Calculated properties

compound	case	functional	remark	areal density of contacts from the film's Al to the electrode's Pt [per nm²]	shortest length of contacts from the film's Al to the electrode's Pt [Å]	mean length of contacts from the film's Al to the electrode's Pt [Å]	areal density of contacts from the film's Sc to the electrode's Pt [per nm²]	shortest length of contacts from the film's Sc to the electrode's Pt [Å]	mean length of contacts from the film's Sc to the electrode's Pt [Å]
shorted MIM capacitor with a wurtzite Al₀.₆₇Sc₀.₃₃N(0001) dielectric and Pt(111) electrodes	8 cation planes thick, ordered alloy with zigzag chains of the rarer cation, fcc Pt strained to fit the film, abrupt single-domain model, with Ru in place of the metal of the electrode's first plane at its top interface, polarized away from the top interface, at the interface that the polarization points toward	r2SCAN+rVV10	not checked against measurements; an electrode reconstructed	7.2	2.52	2.53	14.5	2.69	3.12